Computed values

free-standing (110) slab of polar orthorhombic (Pca21) Hf$_{0.5}$Zr$_{0.5}$O$_{2}$ with 8 cation layers, polar along c, Hf and Zr ordered in alternate layers, after adsorption of 1 H$_{2}$O on each face of the 37 Å² cell by r2SCAN+rVV10 (remark: not checked against measurements) → E − E$_{ref}$ (ref.: bulk monoclinic P21/c with isolated H$_{2}$O at 0 K) 321.8 meV per cation, energy of the uncleaved crystal above the bulk monoclinic phase (space group P21/c) 39.3 meV per cation
a free-standing (100) film of 6 cation layers cut from polar orthorhombic (Pca21) ZrO2, polar axis c, with 2 H2O taken up on each face per 26 Å² cell by one-shot HSE06 on r2SCAN+rVV10 orbitals and geometries (remark: not checked against measurements) → E − E$_{ref}$ (ref.: bulk monoclinic P21/c with isolated H$_{2}$O at 0 K) 60.1 meV per cation, energy of the uncleaved crystal above the bulk monoclinic phase (space group P21/c) 62.4 meV per cation
a free-standing (-101) film of 8 cation layers cut from monoclinic (P21/c) HfO2, with 5 H2O taken up on each face per 35 Å² cell by PBEsol on r2SCAN+rVV10 geometries (remark: not checked against measurements) → E − E$_{ref}$ (ref.: bulk monoclinic P21/c with isolated H$_{2}$O at 0 K) -264.9 meV per cation